Calculated properties

DFT-r2SCAN run on K2Tl3InCl6 [C2] finished: average distance from the Cl site to its 6 nearest neighbors = 3.191 angstrom